Computed values

RPBE//rev-vdW-DF2 run on reaction Ru(C2H5)Cp(CO)* → Ru(C2H5)(Cp)* + CO* on Ru(10-15) (remark: the barrier may be far too high, as the path may not begin at the reactant's lowest pose) finished: Ea from the adsorbed reactant = 0.46 eV